According to r2SCAN, Ga3Al2P2Sb3 (space group I-4m2) has a theoretical E$_{g}$ (direct) of 0.555 eV.

According to HSE06, HfZrTiO6 (space group I4mm) has a theoretical E$_{g}$ (direct) of 3.059 eV.